DFT results

Task: estimate the MACE-MPA-0 (machine-learned potential) result for CaCuPN [P4/nmm].
Answer: E_f -0.8 eV/atom

Q: What does HSE give for ZrTiWSi6 [P2] (remark: doubtful: it includes the strain energy of another functional's geometry)?
A: The E_f is -0.5 eV/atom.

Task: estimate the GGA-PBEsol result for In4NSbPAs [Cm].
Answer: E_f 0.0 eV/atom

Task: estimate the rev-vdW-DF2 result for Zn6S5Se [P31m].
Answer: E_f -0.9 eV/atom

Q: What does r2SCAN+D3(BJ)-ATM give for InTiZnGa [Pmmm]?
A: The E_f is -0.3 eV/atom.

Q: What does r2SCAN+D3(BJ)-ATM give for ScPd4CuGa2 [P4/mmm]?
A: The E_f is -0.7 eV/atom.

Task: estimate the r2SCAN+D4 result for RbK2H3 [Immm].
Answer: E_f -0.3 eV/atom

Task: estimate the GGA-PBEsol result for Pd3MoSe5 [R3].
Answer: E_f -0.1 eV/atom

Task: estimate the GGA-PBEsol result for ordered LaTa0.5Nb0.5O4 [Cm].
Answer: E_f -3.2 eV/atom

Task: estimate the OFR2 result for TiRuRhAl [P4mm].
Answer: E_f -0.9 eV/atom

Task: estimate the HSE result for Ru4NiAl5 [P4/mmm] (remark: doubtful: it includes the strain energy of another functional's geometry).
Answer: E_f -0.8 eV/atom

Q: What does AM05 give for Sc3As2Se [Immm]?
A: The E_f is -1.6 eV/atom.